formula  space group  theory  average volume per atom [Å^3/atom]
B6PBi3Sb2  P3m1  SevenNet-0 (machine-learned potential)  18.8
TaMo3  Fm-3m  r2SCAN  16.2